First-principles data

crystal; space group; system; theory; remark; ΔE_sub [eV]
CuPt-ordered In2AsSb; -; Sn replacing Sb, 1 out of 7; MACE-MPA-0 (machine-learned potential); -; 0.41
tetragonal cobalt disilicide; I4/mmm, tetragonal; Ga replacing Si, (001)-oriented, in-plane biaxial strain of +1%, 1 of 16 sites doped; PBEsol; -; 0.78
CsCl-type HgCa; Pm-3m, cubic; Ga replacing Hg, 1 out of 16; r²SCAN; -; 0.30
trigonal PtSnSSe3; P3m1, trigonal; N replacing S, 1 out of 4; rSCAN; doubtful: it includes the strain energy of another functional's geometry; 2.64
monoclinic hafnium titanate; P2_1/m, monoclinic; N replacing O (next to 1 Ti), 1 out of 32; MACE-MPA-0+D3(BJ) (machine-learned potential); -; 4.09
tetragonal tantalum monoarsenide; I4_1md, tetragonal; Sn replacing As, 1 out of 18; PBE; -; 2.25
tetragonal PtRhW6; P4/mmm, tetragonal; Zn replacing Pt, 1 out of 4; MACE-MPA-0 (machine-learned potential); -; 1.24
tetragonal Ni2CoRuSi8; P4/mmm, tetragonal; Al replacing Ni, 1 out of 4; r²SCAN; doubtful: it includes the strain energy of another functional's geometry; 2.20
chalcopyrite zinc germanium diphosphide; -; Sn replacing P, 1 out of 16; PBE; doubtful: it includes the strain energy of another functional's geometry; 1.60
monoclinic zinc(II) sulfide; Cm, monoclinic; Cu replacing Zn (site 5 of 5), 1 out of 15; MACE-MPA-0 (machine-learned potential); -; 1.54
monoclinic Ti4N4SO; Cm, monoclinic; Si replacing N (site 1 of 2), 1 out of 12; MACE-MPA-0 (machine-learned potential); -; 0.84
HfZrO4; Cmmm; Bi substituting for Zr, 1 in 4; PBEsol; -; 7.87
3C-aluminium nitride; -; Ge replacing Al, 1 out of 27; LAK; doubtful: it includes the strain energy of another functional's geometry; 4.89
rhombohedral SiGe; R-3m, rhombohedral; C replacing Ge, in-plane biaxial strain of -1%, (0001) orientation (pseudocubic {111}), 1-in-14 substitution; MACE-MPA-0 (machine-learned potential); -; 1.57
trigonal Al2SrSi2; P-3m1, trigonal; Cd replacing Al, 1 out of 12; PBEsol; -; 0.62
Si4Ge3C; P-43m; B substituting for Si, 1 in 16; PBE; -; 0.84
monoclinic H2FeSO5; C2/c, monoclinic; Cl replacing O (4-fold site), 1 out of 20; LDA; -; 3.91
tetragonal GaIn3P2As2; P-4m2, tetragonal; Si replacing Ga, 1 out of 4; rev-vdW-DF2; doubtful: it includes the strain energy of another functional's geometry; 1.13
monoclinic Ge2SSe3; C2, monoclinic; Br replacing Se (site 1 of 2), +2% biaxial strain in the (100) plane ({001} in the parent tetragonal cell), 1/18 doping; RPBE; doubtful: it includes the strain energy of another functional's geometry; 0.37
monoclinic WTa; P2/m, monoclinic; vanadium replacing Ta (next to 2 Ta and 6 W), 1 out of 16; PBEsol; -; 0.10
beta-trisilicon tetranitride; -; Ga replacing Si, 1 out of 12; PBE; -; 3.49
rhombohedral GeSi5C5Sn; R3, rhombohedral; B replacing Si (site 2 of 3), 1 out of 10; PBE; -; 1.34
cubic SnSi3Ge4; P-43m, cubic; Sb replacing Sn, 1 out of 4; SevenNet-l3i5 (machine-learned potential); -; 0.48
GaAlB2N4; Cm; Mg substituting for Ga, 1 in 4; PBE+D3(BJ); doubtful: it includes the strain energy of another functional's geometry; 1.24
hexagonal MoNbSe4; P-6m2, hexagonal; W replacing Mo, 1 out of 4; SevenNet-l3i5 (machine-learned potential); doubtful: it includes the strain energy of another functional's geometry; 0.36
tetragonal TiHfN2; P4/mmm, tetragonal; C replacing N (next to 4 Hf and 2 Ti), (001)-oriented, in-plane biaxial strain of +2%, 1 of 16 sites doped; PET-OMat-S (machine-learned potential); -; 1.51
monoclinic Th3YP8; Pm, monoclinic; Cl replacing P (site 7 of 8), 1 out of 16; SevenNet-0 (machine-learned potential); -; -1.98
TaNb4N5; P-6m2; Mo substituting for Ta, 1 in 4; r²SCAN; -; 1.38
monoclinic Al4Ga3As7; Cm, monoclinic; Zn replacing Ga (site 2 of 3), 1 out of 9; PBEsol; doubtful: it includes the strain energy of another functional's geometry; 0.77
orthorhombic carborundum; Cmc2_1, orthorhombic; P replacing C (site 1 of 2), (11-20)-oriented, in-plane biaxial strain of +2%, 1 of 16 sites doped; PBEsol+D3; doubtful: it includes the strain energy of another functional's geometry; 2.21
orthorhombic PdTh; Pnma, orthorhombic; Au replacing Pd, 1 out of 16; r²SCAN; -; 0.15
rhombohedral Mg2SSe; R3m, rhombohedral; Br replacing Se (site 1 of 2), 1 out of 8; PBEsol; -; 1.53